Calculated properties

| compound | case | method | remark | highest harmonic wavenumber of H [cm-1] | Bader charge of H [e] |
|---|---|---|---|---|---|
| H_i defect in amorphous In-Sn oxide, cation ratio In:Sn = 5:1 | H attached to both Sn (1.76 Å) and In (2.23 Å), 2.32 Å from the closest O, charge state q = -1 | r2SCAN | a learned potential made the glass; this method's wavenumbers just missed their lab check | 1761 | -0.43 |
| V_O+H complex in a-SnZnO with Sn:Zn = 1:2 | -1 charge state, H coordinated by three Zn (1.64, 1.73, 2.01 Å) and 2.45 Å from the closest O | r2SCAN | a learned potential made the glass; this method's wavenumbers just missed their lab check | 1558 | -0.44 |
| interstitial H in amorphous In2O3 (in cells of 150 atoms) | q = -1, d(H–In) = 1.75 Å, d$_{min}$(H···O) = 2.60 Å | r2SCAN | a learned potential made the glass; this method's wavenumbers just missed their lab check | 1619 | -0.37 |
| V_O+H complex in a-GaSnO with Ga:Sn = 1:1 | defect charge +1, H bridging two Ga at 1.54 and 2.11 Å, H to nearest O 2.35 Å | r2SCAN | a learned potential made the glass; this method's wavenumbers just missed their lab check | 2033 | -0.43 |